r2SCAN+rVV10 run on ordered Cs0.5Rb0.5Se0.5S0.5 in P3m1, trigonal finished: Se–S nearest-neighbor distance = 2.28 angstrom, Rb–S nearest-neighbor distance = 3.30 angstrom, Cs–S nearest-neighbor distance = 3.60 angstrom